## Mo(110), with half a layer of O in threefold hollows (2×1), surface Mo atom (bonded to 10 Mo, and to O of the adsorbate; 1.2 Å below the adsorbate-free surface's top heavy atom) beside reacted HCOOH (split into CHO2 (on Mo) and H (on O)), coverage 0.89 per nm²
r²SCAN+rVV10 results
remark: other products may be lower
shortest Mo–Mo bond length: 2.56 Å
longest Mo–Mo bond length: 3.22 Å
bond length between surface Mo and adsorbate O: 2.20 Å